Computed values

- W2SSe2Te (P3m1), P3m1 order with 9% unlike pairs: SevenNet-l3i5+D3(BJ) (machine-learned potential) (remark: doubtful: a label or description may not fit the structure that was computed) energy per atom referenced to the P3m1-ordered phase with 22% unlike pairs -1.718 meV/atom
- trigonal Mo2STe3 (P3m1), P3m1 ordering, 18% unlike pairs: rev-vdW-DF2 energy per atom referenced to the P3m1-ordered phase with 22% unlike pairs -0.481 meV/atom